DFT results

We ran r2SCAN+D3(BJ) on ordered WSe₀.₅Te₁.₅ in #6 and found that its volume is 25.3 Å³ per atom.